formula & space group & theory & 589 nm refractive index for polarization 43° off the c-axis & real part of the refractive index at 589 nm with the electric field 42° off the a axis & refractive index along the b axis at 589 nm \\
\hline
monoclinic Rb2UI4F2 & C2/m, monoclinic & r²SCAN+U shifted to the HSE06 gap & 1.71 & 1.83 & 1.85 \\